DFT results

r²SCAN+rVV10 predicts that GaN in the flat-layer P6_3/mmc-type hexagonal structure (planarity imposed), 33.3% of cation sites occupied by Yb (zero pressure, one Ga32Yb16N48 SQS) has a CN_eff(Ga) of 3.7, an average bond distance of Ga to its bonded neighbors of 1.993 angstrom, a CN_eff(Yb) of 4.7, an average bond distance of Yb to its bonded neighbors of 2.222 angstrom, a CN_eff(N) of 3.8 and an average bond distance of N to its bonded neighbors of 2.053 angstrom. r²SCAN+rVV10 predicts that wurtzite GaN with 25% Ca and 25% Zr on the cation sublattice (zero pressure, one Ga24Ca12Zr12N48 SQS) has a CN_eff(Ga) of 3.9, an average bond distance of Ga to its bonded neighbors of 1.971 angstrom, a CN_eff(Ca) of 4.0, an average bond distance of Ca to its bonded neighbors of 2.320 angstrom, a CN_eff(Zr) of 3.8 and an average bond distance of Zr to its bonded neighbors of 2.069 angstrom.